1. zinc-blende GaAs in F-43m, Zn on Ga's site next to a vacancy of As, charge -1, spin 1/2, about Cs symmetry, nucleus: Ga with 3 As at 2.49 Å, with the most spin: HSE06 hybrid DFT (remark: this charge is never the stable one; the isotropic part lacks core polarization) ⁶⁹Ga isotropic hyperfine coupling 2205 MHz, anisotropic part (A∥ − a_iso)/2 of the ⁶⁹Ga hyperfine interaction 68.3 MHz